{"compound": "ordered Hf0.5Zr0.5O2", "space_group": "#7", "system": "N-Si pair (N_O–Si_Hf), polar orthorhombic phase, alternating Hf and Zr (001) planes, +3 charge state, 3-fold coordinated O site, C1 symmetry", "method": "PBEsol at r2SCAN's lattice", "average N–O bond length over 2 bonds to the defect N [Å]": 1.451, "average Si–O bond length over 2 bonds to the defect Si [Å]": 1.717}
{"compound": "rutile SnO2", "space_group": "P42/mnm", "system": "Ga on Sn's site next to N on O's site, charge +4, C1 symmetry", "method": "HSE06 at r2SCAN's lattice", "average N–O bond length over 2 bonds to the defect N [Å]": 1.250}
{"compound": "cubic yttrium sesquioxide", "space_group": "#206", "system": "Al-N pair (Al_Y–N_O), C1-symmetric defect with net charge +3", "method": "RPBE at r2SCAN's lattice", "average N–O bond length over 2 bonds to the defect N [Å]": 1.505, "average Al–O bond length over 3 bonds to the defect Al [Å]": 1.786}